DFT results

| compound | symmetry | case | theory | remark | calculated energy band gap [eV] |
|---|---|---|---|---|---|
| Ag1 Ga1 O1 S1 | P1, No. 1 | P1 ordering, 55% unlike pairs | GW (G₀W₀@r²SCAN) | doubtful: a label or description may not fit the structure that was computed | 1.8 |